formula & space group & theory & result \\
\hline
PrAuAl & Pnma & r²SCAN & N_5d(E$_{F}$) of Pr in states/(eV·Pr atom) 1.08; N_5d(E$_{F}$) of Au in states/(eV·Au atom) 0.13; N_3p(E$_{F}$) of Al in states/(eV·Al atom) 0.78 \\
YFe$_{4}$Zn & F$\bar{4}$3m & r²SCAN & N_4d(E$_{F}$) of Y in states/(eV·Y atom) 0.46; N_3d(E$_{F}$) of Fe in states/(eV·Fe atom) 0.45; N_3d(E$_{F}$) of Zn in states/(eV·Zn atom) 0.010 \\